cubic MgO [Fm-3m], complex of Sc replacing Mg and Ti replacing Mg, charge +1, spin 1, about C2v symmetry, nucleus: Ti with 6 O at 2.13 to 2.16 Å, part of the defect and with the most spin / PBEsol on HSE06 geometries (remark: transition-metal guests' couplings missed their lab check; the orbital term is left out, and may be large) / axial ⁴⁷Ti hyperfine coupling b (A∥ = a + 2b): -5.56 MHz
diamond-cubic Ge [Fd-3m], interstitial Ti, at the measured lattice, charge +1, spin 3/2, about Td symmetry, nucleus: Ti with 10 Ge at 2.57 to 2.88 Å, part of the defect and with the most spin / DD-PBE0 on HSE06 geometries (remark: transition-metal guests' couplings missed their lab check; the orbital term is left out, and may be large) / axial ⁴⁷Ti hyperfine coupling b (A∥ = a + 2b): 0.00 MHz
o-HfO2 [Pca2_1], complex of Ti replacing Hf and an interstitial H atom, charge +2, spin 1/2, about C1 symmetry, nucleus: Ti with 7 O at 1.89 to 2.43 Å and 1 H at 2.33 Å, part of the defect, 2.07 Å from the atom with the most spin / PBEsol on HSE06 geometries (remark: transition-metal guests' couplings missed their lab check; the electron may be partly the host's own; the orbital term is left out, and may be large) / axial ⁴⁷Ti hyperfine coupling b (A∥ = a + 2b): 0.17 MHz